Cl solute at the 52.2° asymmetric Σ75 (3 -4 0)/(2 -11 10) boundary in RuAl (CsCl structure) (lowest-energy structure located, 3.0 solutes per nm²) was studied in RPBE (remark: not checked against measurements; the solute changed the boundary's structure; a lower structure may exist), where its segregation energy from its most stable site in bulk RuAl (negative if bound) (mean per solute atom) equals -4.52 eV.